Formula  Symmetry  Case  Theory  Work function Φ [eV]
YMg2Ni9  R-3m  (0001) surface, ending in Ni over Mg  DFT (r2SCAN)  3.62
Sc₆Al₂O (scandium aluminum oxide)  No. 225  (1 1 1) surface plane, outermost layer O, subsurface Sc₃Al  DFT (r2SCAN)  3.83